Computed values

HfSc2N3 in Immm by HSE06 → lowest optical phonon at the zone centre (negative if imaginary) 187.6 cm⁻¹